Calculated properties

r²SCAN+rVV10//rev-vdW-DF2 predicts that the conversion of adsorbed CH2C(O)CHCO and adsorbed oxygen into adsorbed CHC(O)CHCO and adsorbed OH on Rh(100) (remark: not checked against measurements) has an energy of reaction with all species adsorbed separately of 0.41 eV.